Simulation summary

the gas-phase ion-pair formation e⁻ + Fe(CO)4(SMe2) → Fe(CO)4⁻ + Me2S⁺ + e⁻ by r2SCAN-D4//ωB97X-D3(BJ) (remark: not checked against measurements; the double hybrid and the other functionals disagree) → thermochemical threshold energy at 0 K 7.23 eV
TiN(100) (clean surface), reaction MoF6 → MoF5* + F* at a full inhibitor layer of acetylacetone (enol) (bound by Hacac → C5H7O2* + ½ H2; 3.4 per nm²), 1.78 nm² cell, gas at 10 Pa by transition-state theory on rev-vdW-DF2//r2SCAN+rVV10 (remark: not checked against measurements; each molecule is taken to wait as the bound ion; from a constrained structure, not a true saddle; its electronic state is in doubt; the adsorbed precursor is ionized, so this holds only at about one per cell; the top may be a constrained point on the way into the layer; with estimated vibrations) → Arrhenius activation energy of the reaction from the adsorbed state (400 °C) 1.75 eV, log10 of the rate constant of the reaction from the adsorbed state in s⁻¹ (400 °C) -0.9, log10 of the forward rate per site in s⁻¹, ignoring the reverse reaction (400 °C) -2.7
Ru(0001)-(2×2) with 0.25 ML of O in hcp sites, surface Ru atom (bonded to O and 9 Ru, and to C of the adsorbate; 1.1 Å below the adsorbate-free surface's top heavy atom) beside the adsorbed product of the step Pt(MeCp)Me3 → C9H15Pt* + H* (Pt(MeCp)Me3 dissociates at a C-H bond of the ring's methyl), coverage 0.99 per nm² by r2SCAN+rVV10 (remark: the product may have lower forms) → bond length Ru-O 2.02 Å, shortest bond length Ru-Ru 2.56 Å, longest bond length Ru-Ru 2.86 Å, bond length Ru-C (to the adsorbate) 2.57 Å
decomposition of chemisorbed or physisorbed Al(CH3)Cl to surface-bound Al(CH3) and Cl on Al/Co-terminated CoAl(110) by rev-vdW-DF2 → Al-Cl distance in the transition state (breaking bond) 2.60 Å, magnitude of the transition state's imaginary frequency (rigid slab) 66 cm-1, net Bader charge on the adsorbate in the transition state 0.33 e, zero-point correction to the forward barrier -0.01 eV
removal of one fluorine atom from an isolated C2F5COF molecule to leave CF3CFCFO, parent molecule: pentafluoropropionyl fluoride by B2GP-PLYP-D3(BJ)//ωB97X-D3(BJ) (remark: not checked against measurements) → bond dissociation energy at 0 K 4.52 eV
Y-for-S substitution in a freestanding 2H-phase WS2 monolayer by HSE06 hybrid DFT (remark: a lower bound, as the guest's own compounds aren't counted; not checked against measurements) → formation energy when neutral (W-rich, with Y from hcp Y) 0.59 eV, formation energy when neutral (S-rich, with Y from hcp Y) 1.96 eV
Zn_i in amorphous Al3O3N, Fermi level at mid-gap by HSE06 on r2SCAN geometries (remark: not checked against measurements; a learned potential made the glass) → most stable charge state 2 e
monoclinic ZrO2, Sb replacing Zr (Sb_Zr), charge 0, spin 1/2, about C1 symmetry, nucleus: Zr with 7 O at 2.05 to 2.28 Å, 3.89 Å from the atom with the most spin by PBEsol on HSE06 geometries (remark: this charge is never the stable one; the isotropic part lacks core polarization) → axial ⁹¹Zr hyperfine coupling b (A∥ = a + 2b) -1.45 MHz